DFT results

crystal	case	functional	remark	isotropic HFCC of ²⁹Si [MHz]	axial component b of the ²⁹Si hyperfine tensor (A∥ = a + 2b) [MHz]
4H-SiC	Be<sub>C</sub>, 4H polytype, charge -1, spin 1/2, on the quasi-cubic site of C, about Cs symmetry, nucleus: Si with 4 C at 1.86 to 1.90 Å, 4.81 Å from the atom with the most spin, mean of 2 alike	PBEsol on HSE06 geometries	the isotropic part lacks core polarization	-8.52	-1.09
Si	S<sub>Si</sub>-As<sub>Si</sub> complex, charge 0, spin 1/2, about Cs symmetry, nucleus: Si with 4 Si at 2.35 to 2.37 Å, 3.75 Å from the atom with the most spin, mean of 2 alike	HSE	the cell is far too small for this state; the isotropic part lacks core polarization	-18.4	-0.87